formula	symmetry	system	functional	remark	result
AgCu3In4Te8	No. 1	sodium interstitial (Na_{i})	a hydrogen-like model (on r2SCAN+rVV10's band mass)	a hydrogen-like estimate	defect's donor level, below the conduction-band bottom 0.01 eV; defect's deepest level, from the nearer band edge 0.01 eV
ordered Ga0.75Al0.25N	No. 8	manganese substituting for aluminum (Mn_{Al})	r2SCAN, against HSE06's band edges	-	defect's donor level, below the conduction-band bottom 2.26 eV; defect's acceptor level, above the valence-band top 2.13 eV; defect's deepest level, from the nearer band edge 1.60 eV
alpha-germanium nitride	-	cobalt substituting for germanium (Co_{Ge})	r2SCAN, against HSE06's band edges	-	defect's donor level, below the conduction-band bottom 3.16 eV; defect's acceptor level, above the valence-band top 1.56 eV; defect's deepest level, from the nearer band edge 1.56 eV; peak of the defect's emission 1.84 eV; defect's classical barrier to capture 2.11 eV
BaSn3O4	No. 190	gallium interstitial (Ga_{i})	r2SCAN, against HSE06's band edges	-	defect's donor level, below the conduction-band bottom 0.40 eV; defect's acceptor level, above the valence-band top 2.45 eV; defect's deepest level, from the nearer band edge 0.40 eV